Computed values

optB88-vdW//rev-vdW-DF2 gives the surface reaction Mo(CH₂CHCH₂)(ads) + O(ads) → Mo(CH₂CCH₂)(ads) + OH(ads) on Mo(321) (remark: this method puts whole depositions too far uphill) a reaction energy (each species adsorbed separately) of 0.66 eV.

RPBE//r2SCAN+rVV10 predicts that the reaction OctSH → SH* + C8H17* (OctSH = 1-octanethiol) on bare Cu(111) (1.48 nm² cell) (remark: not checked against measurements) has a reaction energy (from the separated reactants to the adsorbed products) of 1.01 eV.

rev-vdW-DF2//r2SCAN+rVV10 gives the reaction [I]* + HfCp(NMe2)3 → NMe2* + [I]Hf(C5H5)(NMe2)2 (HfCp(NMe2)3 = (cyclopentadienyl)tris(dimethylamido)hafnium) at a full inhibitor layer of iodoethane (bound by EtI → C2H5* + I*; 1.7 per nm²) on a-HfO₂ (6.7 OH/nm²) (slab cell with a surface area of 1.19 nm²) (remark: not checked against measurements; one patch of a glass that a learned potential made; other bonds change too) a reaction energy (from the separated reactants to the separated products) of -0.85 eV.

RPBE//rev-vdW-DF2 gives the reaction Co(Me-amd)2* → Co(Me-amd)* + Me-amd* on Al/Co-terminated CoAl(110) (Me-amd: N,N'-dimethylacetamidinate) (remark: this method puts whole depositions too far uphill) a reaction energy (each species adsorbed separately) of -0.66 eV.

r2SCAN on r2SCAN+rVV10 geometries gives the reaction Ta-O + H2 → Ta-H + H-O of one molecule with one Ta-O bond in amorphous-phase Ta₂O₅ (3 typical bonds, averaged) (remark: the same calculation in r2SCAN+rVV10 missed its lab check on reaction energies; a learned potential made the glass; the search is unsure in glasses with a metal; reducing the cations instead may be far more favourable; at some sites the attacked bond doesn't fully break) a reaction energy (from the free gas and the empty glass, negative if favourable) of 1.44 eV.

r2SCAN+rVV10//rev-vdW-DF2 predicts that the reaction Al(C2H5)3F* → Al(C2H5)3* + F* on Al-terminated γ-TiAl(110) (remark: this method puts whole depositions too far uphill; the slab's lower magnetic state isn't used) has a reaction energy (each species adsorbed separately) of 0.25 eV.

RPBE//rev-vdW-DF2 predicts that the reaction Co(CO)3* → Co(CO)2* + CO* on Si-terminated CoSi2(111) precovered with 16.1 Si per nm² (1.12 nm² cell) (remark: this method puts whole depositions too far uphill) has a reaction energy (each species adsorbed separately) of -0.07 eV.

r2SCAN+rVV10//rev-vdW-DF2 predicts that the reaction TiBr4* + SiI3* → TiBr3* + SiBrI3* on Si-terminated C54-TiSi2(111) (remark: this method puts whole depositions too far uphill) has a reaction energy (each species adsorbed separately) of 0.87 eV.

RPBE//rev-vdW-DF2 predicts that the surface reaction chain-C6(ads) → CCCCC(ads) + C(ads) on the Al-terminated (100) surface of RuAl (chain-C6: a chain of bare carbon atoms) (remark: not checked against measurements) has a reaction energy (each species adsorbed separately) of 0.50 eV.

RPBE//rev-vdW-DF2 predicts that the reaction cyclo[C(CH3)CH2CH2CHCH]* → MeCpH* + H* on Ru(0001) (MeCpH: 1-methylcyclopentadiene) (remark: not checked against measurements) has a reaction energy (each species adsorbed separately) of -0.38 eV.

optB88-vdW//rev-vdW-DF2 predicts that the O-transfer step from adsorbed HCOOH to the Ni(111) surface, HCOOH* → CHOH* + O* (remark: not checked against measurements) has a reaction energy (each species adsorbed separately) of 0.16 eV.

rev-vdW-DF2//r2SCAN+rVV10 gives the reaction [C4H3N]H* + MoCl5 → [C4H3N]MoCl4* + HCl at a full inhibitor layer of pyrrole (bound by pyrrole → C4H4N* + ½ H2; 4.7 per nm²) on clean (110) facet of W (slab cell with a surface area of 1.48 nm²) (remark: not checked against measurements; the separated products may be too high) a reaction energy (from the separated reactants to the separated products) of -0.42 eV.

optB88-vdW//r2SCAN+rVV10 predicts that the reaction O-H* + MoOCl4 → O-MoOCl3* + HCl at a full inhibitor layer of aniline (bound by aniline + OH* → C6H6N* + H2O; 4.5 per nm²) on a-Al₂O₃ (7.2 OH/nm²) (slab cell with a surface area of 1.11 nm²) (remark: not checked against measurements; one patch of a glass that a learned potential made; the slab has a lower form) has a reaction energy (from the separated reactants to the separated products) of 1.97 eV.

r2SCAN+rVV10//rev-vdW-DF2 predicts that AlH(N(CH₃)₂)(a) → AlH(a) + N(CH₃)₂(a) on mixed Al/Ir-terminated IrAl (110) (remark: this method puts whole depositions too far uphill; a bond is so stretched that an adsorbate may be little more than its pieces) has a reaction energy (each species adsorbed separately) of 0.95 eV.

HSE06-D3(BJ)//r2SCAN+rVV10 predicts that the reaction OH* + pyrrole → NC4H4* + H2O on a-SiO₂ (4.1 OH/nm²) (slab cell with a surface area of 1.45 nm²) (remark: not checked against measurements; one patch of a glass that a learned potential made; the slab has a lower form) has a reaction energy (from the separated reactants to the adsorbed products) of 0.46 eV, a reaction energy (from the separated reactants to the separated products) of 0.53 eV and a desorption energy of the gaseous product of 0.07 eV.

rev-vdW-DF2 gives the MoO(NH₃)Cl₃(ad) → MoO(HCl)(NH₂)Cl₂(ad) step on the Mo/N termination of β-Mo₂N(001) (remark: this method puts whole depositions too far uphill) a reaction energy (each species adsorbed separately) of 1.05 eV.

r2SCAN+rVV10//rev-vdW-DF2 gives the dissociation of adsorbed CH₂NH to adsorbed CH₂ and NH on Si-terminated TiSi(210) (lattice constants b < c < a) (remark: not checked against measurements) a reaction energy (each species adsorbed separately) of -1.16 eV.

RPBE//r2SCAN+rVV10 gives the etch step (*Si)2(*SiF)SiF + H(g) → (*Si)(*SiF)SiHF + *Si• (H• breaking the Si-Si back bond) on F-terminated Si(100)-(2×1), one F per dimer atom (A = 1.18 nm² per surface cell) (remark: not checked against measurements) a reaction energy (from the separated reactants to the product) of -0.95 eV.

r2SCAN+rVV10 predicts that the reaction Sn (second layer) + Si (top layer) → Sn (top layer) + Si (second layer) (direct exchange between the top two layers; the two bonded atoms swap places directly, with no adatom or vacancy to help) on Cl-passivated Si(001)-(2×1) (lateral cell area of 2.36 nm²) (remark: not checked against measurements) has a reaction energy of 0.00 eV.

r2SCAN+rVV10 predicts that the reaction N-H* + Ge2H6 → N-GeH3* + GeH4 on non-crystalline Si₃N₄ with 4.3 surface NH₂ and 4.3 surface NH per square nanometer (slab cell with a surface area of 1.16 nm²) (remark: not checked against measurements; its edge-sharing tetrahedra may be unusually reactive; one patch of a glass that a learned potential made; the slab has a lower form) has a reaction energy (from the separated reactants to the adsorbed products) of -0.19 eV, a reaction energy (from the separated reactants to the separated products) of 0.11 eV and a desorption energy of the gaseous product of 0.30 eV.

optB88-vdW//rev-vdW-DF2 gives the reaction CH3CH2C* → CH3CHC* + H* on Si-terminated IrSi(011) (axes b < a < c) (remark: not checked against measurements) a reaction energy (each species adsorbed separately) of 0.00 eV.

r2SCAN+rVV10//rev-vdW-DF2 gives the dissociation of adsorbed SiI₂N(CH₃)₂ into adsorbed N(CH₃)₂ and SiI₂ on the Si-terminated (112) surface of tetragonal MoSi₂ (remark: not checked against measurements; a pose with a barely broken bond is lower) a reaction energy (each species adsorbed separately) of 0.10 eV.

rev-vdW-DF2 gives the reaction AlH(CH3)2* + TiBr4* → AlH(CH3)2Br* + TiBr3* on Al-terminated Al3Ti(110) (remark: this method puts whole depositions too far uphill; the program warned about an electronic state) a reaction energy (each species adsorbed separately) of 0.13 eV.

RPBE//rev-vdW-DF2 predicts that the reaction BH2Cl* → BHCl* + H* on Rh(211) (remark: not checked against measurements) has a reaction energy (each species adsorbed separately) of -0.30 eV.